Computed values

- asymmetric CSL boundary of fcc Rh with an C interstitial, Σ75, 52.2°, (3 -4 0)/(2 -11 10), MLFF-screened site, rank 3 out of 141 counting from the most stable, areal solute concentration 0.92 atoms/nm²: RPBE (remark: not checked against measurements) ΔE_seg (reference: solute at its most stable site in bulk Rh, negative = favourable) -0.60 eV
- reaction Ti(N(CH3)2)2Cl* → Ti(N(CH3)2)Cl* + N(CH3)2* on Si-terminated C49-TiSi2(021) (axes a < c < b): rev-vdW-DF2 d_TS(Ti-N), breaking bond 2.88 Å, imaginary frequency of the transition state (magnitude, rigid slab) 54 1/cm, Q_ads^TS (Bader, net) -0.61 e, ZPE difference between transition state and initial state -0.03 eV
- oxidation of the Ge–Ge bond in the germanium cluster model GeHF2–GeH3 by peracetic acid in aqueous solution, microsolvated by 3 additional H2O, c(etchant) = 1 mol/L, oxidation in multiple steps: ωB97M-V/C-PCM//B3LYP-D4 (remark: this method missed its lab check; in ωB97M-V/SMD it lies below a neighboring minimum, so is no barrier from that side) activation free energy ΔG‡ from the isolated reactants to TS1 at 25 °C (H transfer with formation of the Ge-O bond) 39.2 kJ mol⁻¹
- bare NiAl(110), C atom (bonded to O and Co, and to Ni of the surface) of intact adsorbed Co(CO)3(NO), coverage 1.08 per nm²: r2SCAN on r2SCAN+rVV10 geometries Bader effective charge of carbon in the ground state 0.81 e, net Bader charge of the core-ionized carbon atom, core-hole charge included 0.14 e, change in adsorbate Bader electron population from the ground state to the core-hole state (overestimates electron transfer) 1.02
- P42/nmc-phase ZrO2 whose cation sites are 6.25% Sc and whose O sites are 1.56% vacant, the vacancies compensating the dopant, in-plane cell vectors of the polar phase's (001) plane scaled by -1% biaxial strain, own orientation of lowest energy, one special quasi-random Zr30Sc2O63 cell: r2SCAN+rVV10 (remark: not checked against measurements) average ion-clamped dielectric constant ε_∞ 5.06
- Zr3Al (Pm-3m), Zr-Al divacancy: PBEsol (remark: not checked against measurements) pairing energy (positive if bound) for Al vacancy and Zr vacancy 0.16 eV
- gas-phase reaction Al(C2H5)2Cl → AlH(C2H5)Cl + C2H4: RPBE//PBE0-D3(BJ) (remark: the same calculation in ωB97M-V missed its lab check) reaction enthalpy at 298 K 102.0 kJ mol⁻¹
- bare W(110) surface, reaction HfCp(NMe2)3 → C11H22HfN3* + H* (by C-H scission; HfCp(NMe2)3 = (cyclopentadienyl)tris(dimethylamido)hafnium) at a full inhibitor layer of aniline (bound by aniline → C6H6N* + ½ H2; 2.0 per nm²), 1.48 nm² periodic slab, gas held at 10 Pa: transition-state theory on r2SCAN+rVV10 (remark: not checked against measurements; with estimated vibrations) log10 k_r (reverse reaction, k_r in s⁻¹) at 250 °C 5.7, log10 of the reaction probability per impingement at T = 250 °C -5.3
- orthorhombic YNi4Si (Cmmm, No. 65), lattice parameters ordered b > a > c: r2SCAN cell length a 5.027 Å, b-axis length 8.121 Å, c 3.909 Å
- N-doped amorphous Ga-Zn-O (one N_O, Ga:Zn = 5:1), at an O site with original bond lengths of 1.81 and 1.84 Å (Ga–O) and 2.08 Å (Zn–O): HSE06 (relaxed in HSE06) (remark: a learned potential made the glass; not checked against measurements, and a related check on crystals missed; one site in one model) (+1/0) defect level below the bottom of the conduction band 1.83 eV, (0/-1) defect level below the bottom of the conduction band 1.50 eV, (+1/-1) defect level above the top of the valence band 1.75 eV, (+1/0) defect level above the top of the valence band 1.58 eV, (0/-1) defect level above the top of the valence band 1.91 eV
- 4H-SiC, substitutional Sn impurity at the C site, site 2b, first coordination shell 4 × Si, average site–Si distance 1.88 Å: r2SCAN with HSE06 band edges lowest stable defect charge state 0.00 e
- α-cristobalite SiO2(101) terminated by 4.9 non-geminal single silanol groups per nm², reaction Hf-O-H* + AlMe3 → Hf-O-AlMe2* + CH4 (next cycle's ligand exchange; following O-H* + HfCl4 → O-HfCl3* + HCl and then O-HfCl3* + H2O → O-HfCl2(OH)* + HCl and then O-HfCl2(OH)* + H2O → O-HfCl(OH)2* + HCl and then O-HfCl(OH)2* + H2O → O-Hf(OH)3* + HCl; the grafted Hf is bonded to one O and one OH of the surface), surface cell area 1.63 nm²: RPBE//r2SCAN+rVV10 (remark: r2SCAN+rVV10 missed its lab check on barriers) activation energy from the adsorbed state 0.62 eV, TS energy vs. separated reactants 0.14 eV, reverse barrier height with respect to the products in their adsorbed state 1.60 eV, E_a,overall incl. desorption (largest energy increase from any state to a later one) 0.70 eV
- Si28B6P4O75 glass (a borophosphosilicate with Si, B and P in the atomic proportions 14:3:2), one NH3 molecule, at one cell's limiting aperture, a ring window of 9 Si, 1 P and 10 O atoms, centered 2.12 Å from the closest atom of the undeformed glass, nearest contact H–O 1.93 Å: r2SCAN on r2SCAN+rVV10 geometries (remark: not checked against measurements; the glass is a bond-switching model; a lower path may be missing) activation energy for permeation, from the gas phase to the top of the easiest path through the glass 0.82 eV, E_TS − E_min for diffusion (TS: highest point of the easiest path through the glass, min: lowest-energy site) 1.56 eV
- gas-phase reaction Sb(NMe2)2 → Sb(NMe2) + NMe2: a collision-limit estimate on PBE0-D3(BJ) (remark: not checked against measurements; a ground state's spin is unsure) upper bound on log10(k∞/s⁻¹) at 200 °C -2.0, upper bound on log10(k∞/s⁻¹) at 300 °C 1.7, upper bound on log10(k∞/s⁻¹) at 400 °C 4.4
- pristine Cu(111), ordered monolayer of the alcohol C8H18O (R-OH → RO* + ½ H2, R = octyl): r2SCAN+rVV10 on rev-vdW-DF2 geometries (remark: this kind of calculation missed its lab check) most stable coverage by energy per molecule (among 3.64, 4.55 and 5.21) 3.64 molecules/nm²
- bare Ru(0001) surface, reaction Ru(tmm)(CO)3 → C7H5O3Ru* + H* (by C-H scission; Ru(tmm)(CO)3 = tricarbonyl(trimethylenemethane)ruthenium) at a full inhibitor layer of HCOOH (bound by HCOOH → CHO2* + ½ H2; 7.6 per nm²), less one molecule per cell,, 1.57 nm² surface unit cell: rev-vdW-DF2//r2SCAN+rVV10 (remark: not checked against measurements; an unconfirmed saddle; the inhibitors move aside, over an unknown barrier) apparent activation energy relative to the separated reactants 1.19 eV, activation barrier from the adsorbed state 1.74 eV, change in transition-state energy on inhibition, inhibited minus uninhibited, most favourable site on each surface 4.23 eV
- H-terminated Si0.5Ge0.5(100)-(2×1) with one H per dimer atom, etch step (*Ge)2(*GeH)SiH + H(g) → (*Ge)(*GeH)SiH2 + *Ge• (H• breaking the Si-Ge back bond, from the Si side), at a site with one Si that starts bonded to H at 1.49, Ge at 2.38, Ge at 2.39 and Ge at 2.45 Å, whose 2.39 Å bond breaks, 1.22 nm² cell: rev-vdW-DF2//r2SCAN+rVV10 (remark: not checked against measurements; one random arrangement of the alloy) ΔE_rxn from isolated reactants to product -1.33 eV
- bare α-Al2O3(0001), etch step Cl2(g) → Cl (on 1 Al) + Cl (on 1 O) (Cl2 breaking its Cl-Cl bond), 1.37 nm² cell: transition-state theory on ωB97M-V//r2SCAN+rVV10 (remark: not checked against measurements) log10 of the rate per empty site in s⁻¹ for gas-phase reactant at 1 Torr crossing the barrier at 25 °C 0.4, log10 of the rate per empty site in s⁻¹ for gas-phase reactant at 1 Torr crossing the barrier at 250 °C 1.1, log10 of the rate per empty site in s⁻¹ for gas-phase reactant at 1 Torr crossing the barrier at 600 °C 1.7, log10 of the first-order rate constant in s⁻¹ for reaction of the adsorbed reactant at 25 °C 5.1, log10 of the first-order rate constant in s⁻¹ for reaction of the adsorbed reactant at 250 °C 8.2, log10 of the first-order rate constant in s⁻¹ for reaction of the adsorbed reactant at 600 °C 9.9
- peroxide O-O dimer (self-trapped holes, defect charge +2) in amorphous Ga-Zn-O (1:1 Ga:Zn), on atoms within a few Å of an O site at the top of the valence band, originally bonded to Zn at 1.91 Å, Zn at 1.99 Å, Zn at 2.02 Å, Zn at 2.05 Å, Fermi level at the conduction band minimum, against the perfect film: r2SCAN (remark: a learned potential made the glass; not checked against measurements, and a related check on crystals missed; one site in one model; the holes would rather be in the valence band) ΔE_f (charge +2) 4.33 eV
- 180° domain wall on (100) in polar orthorhombic (Pca21) HfO2, tetragonal mode keeps its sign, polar-layer registry maintained, lattice strain of +3% in a and 0% in b, normal to the polar direction: LDA on r2SCAN+rVV10 geometries (remark: not checked against measurements) DW energy 280.5 mJ/m², wall-migration barrier for the entire wall advancing one step, each O staying in its own cation tetrahedron 142.7 mJ/m²
- bare TiN(100), reaction MoO2Br2 → MoO2Br2* (between the inhibitors) at a full inhibitor layer of aniline (bound by aniline → C6H6N* + ½ H2; 4.5 per nm²), 1.78 nm² cell: rev-vdW-DF2//r2SCAN+rVV10 (remark: not checked against measurements; the top may be a constrained point on the way into the layer) apparent activation energy relative to the separated reactants 0.62 eV
- interstitial H in a stack of amorphous Al2O3 between Mo(110) electrodes, 5.9 Å from the electrode's outer plane at interface 1, in the amorphous Al2O3, 8.9×10¹³ per cm²: LAK (remark: one site in one model; only one void was searched; not checked against measurements) formation energy with the electron reservoir at the electrode Fermi level and H2 molecules as the atomic reservoir 0.53 eV
- InGaZnO4 (P2/m), Al on Ga's site next to Zn on Ga's site, Ga and Zn ordered in rows, charge 0, spin 1/2, about Cs symmetry, nucleus: O with 1 Al at 1.93 Å and 3 Zn at 1.99 to 2.00 Å, 2.51 Å from the atom with the most spin: HSE06 l = 1 component of the spin population in the atom's PAW sphere 0.096 electrons
- Si(OEt)4 adsorbed on hydroxylated hexagonal La2O3(0001), with 10.0 OH per nm², coverage 0.83 per nm², intact: HSE06-D3//r2SCAN+rVV10 (remark: not checked against measurements; one of several forms of this termination; the surface is metastable, as it has a lower form) adsorption energy (negative if bound) -1.84 eV